Al$_4$GaInN$_3$P$_3$ [Cm], +3% uniaxial deformation along [100]
functional: r²SCAN
longest distance from In to its first shell of neighbours: 2.520 Å
mean transverse strain: -0.775 %

In$_4$BSb$_5$ [Imm2], (001) biaxial strain, ε = +0.5%
functional: r²SCAN
longest distance from In to its first shell of neighbours: 2.850 Å
strain normal to the (001) plane: -0.490 %

InTlRb$_2$O$_4$ [P2/m], (010) biaxial strain, ε = +2%
functional: r²SCAN
longest distance from In to its first shell of neighbours: 2.279 Å
strain normal to the (010) plane: -1.406 %

MnFeInGa [Pmmm], -3% biaxial strain in the (010) plane
functional: r²SCAN
longest distance from In to its first shell of neighbours: 2.810 Å
strain normal to the (010) plane: 2.134 %